First-principles data

When ZrTiSe2S2 [P2/m] is calculated with vdW-DF-cx (remark: doubtful: it includes the strain energy of another functional's geometry), the mixing energy relative to ZrTiSe4 and ZrTiS4 in the P2/m structure is -2.897 meV atom⁻¹.